DFT results

compound  system  theory  remark  result
hydroxylated m-ZrO₂(001) at a bridging OH coverage of 7.5 nm⁻²  O atom (in C4H13HfN2O; bonded to H and Hf, and to Zr of the surface) of the adsorbed product of the step O-Hf(NMe2)3* + H2O → O-Hf(NMe2)2(OH)* + HNMe2 (earlier: Hf(NMe2)4 binds at O-H and loses NMe2 as HNMe2), coverage 0.93 per nm²  HSE06 ΔSCF on r²SCAN+rVV10 geometries  its lab check passed, but had no case like this; the product may have lower forms  O 1s BE (vs. E_vac of the adsorbate-free surface, one-point calibration to experiment) 536.74 eV; XPS chemical shift of O 1s from the substrate component 1.69 eV
hydroxylated m-HfO₂(001) at a bridging OH coverage of 7.6 nm⁻²  surface O atom (bonded to 2 Hf, and to Al of the adsorbate; 0.2 Å below the adsorbate-free surface's top heavy atom) beside the adsorbed product of the step O-H* + AlCl3 → O-AlCl2* + HCl, coverage 0.95 per nm²  PBEsol ΔSCF on r²SCAN+rVV10 geometries  its lab check passed, but had no case like this; the product may have lower forms  O 1s BE (vs. E_vac of the adsorbate-free surface, one-point calibration to experiment) 535.85 eV; XPS chemical shift of O 1s from the substrate component 0.44 eV
α-cristobalite SiO2(101) with 4.9 single silanols per nm²  surface O atom (bonded to H and Si, and to Ta of the adsorbate; donating an H bond to O; 0.1 Å above the adsorbate-free surface's top heavy atom) beside intact adsorbed TaI5, coverage 0.61 per nm²  PBEsol ΔSCF on r²SCAN+rVV10 geometries  its lab check passed, but had no case like this  O 1s BE (vs. E_vac of the adsorbate-free surface, one-point calibration to experiment) 539.08 eV; XPS chemical shift of O 1s from the substrate component 1.13 eV
(0001) face of wurtzite-structure ZnO after hydroxylation, carrying 5.6 OH bridges per nm²  surface O atom (bonded to H and Zn, and to Ga of the adsorbate; 0.4 Å above the adsorbate-free surface's top heavy atom) beside the adsorbed product of the step O-H* + O-GaMe2* → (O)2GaMe* + CH4 (earlier: GaMe3 binds at O-H and loses Me as CH4), coverage 0.92 per nm²  PBEsol ΔSCF on r²SCAN+rVV10 geometries  its lab check passed, but had no case like this; the slab has an unscreened polarization field; the slab's own field lowers the top's lines by roughly 0.2 eV against the substrate's; the product may have lower forms  O 1s BE (vs. E_vac of the adsorbate-free surface, one-point calibration to experiment) 534.75 eV; XPS chemical shift of O 1s from the substrate component 1.23 eV
bare a-Al₂O₃ surface  surface O atom (bonded to 2 Al, and to Zr of the adsorbate; 0.2 Å above the adsorbate-free surface's top heavy atom; one of 2 alike) beside intact adsorbed ZrCl4, coverage 0.90 per nm²  r²SCAN ΔSCF on r²SCAN+rVV10 geometries  its lab check passed, but had no case like this; one small patch, and a learned potential made the glass; at best metastable, as a reacted form is lower  O 1s BE (vs. E_vac of the adsorbate-free surface, one-point calibration to experiment) 536.70 eV; XPS chemical shift of O 1s from the substrate component -0.18 eV; initial-state contribution to the O 1s core-level shift relative to the substrate peak 0.21 eV; final-state component of the O 1s CLS (referenced to the substrate line) -0.39 eV